r2SCAN molecular dynamics gives the Mg primary knock-on atom (PKA) in cubic MgO (Fm3̄m, No. 225) (PKA bonded to 6 O, 184-atom supercell, T = 0 K, recoil about 3° off [211] and 37° from the direction to a bonded neighbor, impact parameter 1.1 Å with the O atom 3.5 Å ahead, single trajectory at a PKA energy of 56.3 eV) a PKA displacement magnitude Δr(t = 385.67 fs) of 2.92 Å.
HSE06 on r2SCAN geometries predicts that an In atom (bonded to 6 O; 3.61 Å from the defect) at an O vacancy holding two H (charge +2; as one H on metal and a hydroxyl; the missing O was bonded to 4 In; nearest metals In at 2.1 Å, In at 2.2 Å, In at 2.3 Å, In at 2.7 Å and In at 3.6 Å) in amorphous indium gallium zinc oxide with an atomic ratio of In:Ga:Zn = 4:1:1 (remark: such values missed their lab check, which had only other elements; a learned potential made the glass; includes a lasting rearrangement of the glass) has a ¹¹⁵In quadrupolar coupling constant C_Q of 190 MHz.
DD-RSH-CAM gives the oxygen interstitial in orthorhombic Ta₃N₅ (Cmcm, No. 63) (remark: a further charge may be stable; a lower state may be missing; this method missed its lab check) a highest stable charge state of 0.00 e and a lower limit of the stable charge states of -2 e.
PBEsol predicts that the Σ3 (55-1)/(117)[1-10] asymmetric tilt grain boundary in fcc Au (remark: the same calculation in r2SCAN missed its lab check; sensitive to the k-points) has a γGB of 0.310 J/m².
rev-vdW-DF2 on r2SCAN+rVV10 geometries gives one H2 molecule on free-standing graphene with a single C vacancy (in its physisorption well) (remark: the molecule can also react with the sheet) a total spin moment Ms of 1.86 Bohr magnetons.
LC-ωPBE-D3(BJ)/SMD//B3LYP-D4 predicts that aqueous-phase Al–O bond scission by HF₂⁻ in the aluminum silicate model cluster [Al(OH)₃-OSi(OH)₃]⁻ (3 added explicit waters, c(etchant) = 1 mol/L, via initial addition of the new group to the metal) (remark: this method missed its lab check; continuum solvation is poor at so high a charge; the metal has fewer neighbors than in many solids, so may react far more easily than its film; the metal may hold too few waters; ωB97M-V's barriers on metals are below measured ones; forms with a further bridge, which can be much lower, were left out) has a Δ‡G at 25 °C (greatest increase from the reactants or any preceding local minimum) of 45.4 kJ/mol and a log10 of the per-bond transition state theory rate in s⁻¹ at 25 °C in 1 M etchant of 4.8.
RPBE//r2SCAN+rVV10 predicts that the reaction Hf* + 4 F* + 2 C2H6(g) → Hf vacancy + HfF2(C2H5)2(g) + 2 HF(g) at a top Hf atom (originally bonded to 5 F and 1 O) on amorphous HfO2 with 6.7 F per nm² (1.19 nm² cell) (remark: r2SCAN+rVV10 missed its lab check on which materials etch; one patch of a glass that a learned potential made; the surface is metastable, as it has a lower form) has a ΔE_rxn per atom removed (overall reaction) of 6.34 eV.
RPBE//rev-vdW-DF2 gives the reaction SiH3Cl* → SiH2Cl* + H* on Si-terminated ZrSi2(021) (axes c < a < b) (remark: not checked against measurements) a reaction energy with each species adsorbed separately of -1.06 eV.
LAK predicts that L21 Cu₂HfAl (remark: not checked against measurements) has a total Fermi surface area, summed over both spins of 25.7 Å⁻², a Fermi velocity averaged over the Fermi surface of 8.39 ×10⁵ m/s and a DOS at EF of 0.277 states/(eV atom).
HSE06 predicts that a near-interface N dangling bond back-bonded to three Ga for Si₃N₄ on polar Al₀.₂₅Ga₀.₇₅N faces (0.9 Å into the Al0.25Ga0.75N from interface 2, the N face, (000-1), of Al0.25Ga0.75N against Si3N4, total charge 0, reaction: N-H + H′2 → N-H′ + HH′) (remark: one path at one site in one model; an end point may not be fully relaxed; the path dips below its end; not checked against measurements) has a product-state energy referenced to the isolated neutral passivated defect and gaseous H₂ of 0.88 eV.
ωB97M-V//ωB97X-D3(BJ) gives gaseous Hf(NMe2)3(OiPr) (name: tris(dimethylamido)(isopropoxo)hafnium) a cation relaxation energy (E_relaxed − E_neutral geometry) of -0.74 eV.
r2SCAN ΔSCF on HSE06 geometries predicts that a Si atom (bonded to 3 O at 1.62 to 1.63 Å and 1 Si at 2.46 Å; 1.3 Å from the defect's centre; 4.5 Å into the amorphous SiO2 from the interface) at an O vacancy (charge 0; 4.0 Å into the amorphous SiO2 from the interface) in a stack of SiO₂/4H-SiC(112̄0) stack (remark: atoms' shifts narrowly missed their lab check; one small model of the interface; the frozen core made Si's shifts 12% too large in test molecules; includes this model's interface dipole) has a Si 2p core-level shift (CLS) referenced to the average binding energy inside the 4H-SiC with the defect absent of 1.77 eV.
r²SCAN predicts that an extra Sb atom in amorphous Ti42C17N41 (relaxed from the largest voids, mean over sites) (remark: a learned potential made the glass) has a Bader partial charge of antimony at the transition state of the lowest-activation-energy hop of 0.37 e, a volume assigned to antimony by Bader partitioning at the transition state of the lowest-activation-energy hop of 25.1 Å3, a local moment on the Sb atom at the top of the lowest migration barrier of 0.0 Bohr magnetons and a first-neighbor distance of Sb at the saddle of the hop with the lowest activation energy of 2.14 Å.
r²SCAN predicts that S-decorated O vacancy near the interface of amorphous HfO₂ on amorphous In₃GaZn₂O₈ (at a depth of 0.5 Å in amorphous In₃GaZn₂O₈ from interface 1) (remark: one site in one model; the glass itself may hold the carrier; the same calculation in HSE06 missed its lab check) has a Fermi level above the amorphous In₃GaZn₂O₈ VBM at which charge states +2 and 0 have equal formation energy of 0.29 eV.
r²SCAN predicts that tetragonal (P42/nmc) Hf0.5Zr0.5O2 with La on 6.25% of the cation sites, Sc on 6.25% of the cation sites and compensating vacancies on 3.12% of the O sites (stress-free, one quasi-random Hf14Zr14La2Sc2O62 cell) (remark: the same calculation in r2SCAN+rVV10 missed its lab check; the polar phase is strongly distorted) has an energy difference from the polar Pca2_1 phase, E − E(Pca2_1) of 2.8 meV per formula unit.
r2SCAN+rVV10//rev-vdW-DF2 gives dissociation of adsorbed CH₂NH into CH₂N* and H* on Si-terminated TaSi₂(101̄2) (remark: the same calculation in rev-vdW-DF2 missed its lab check; the surface itself rearranges) a transition-state energy relative to the adsorbed reactant of 0.98 eV and a transition-state level on the energy profile, with the gas-phase reactant as zero of -1.25 eV.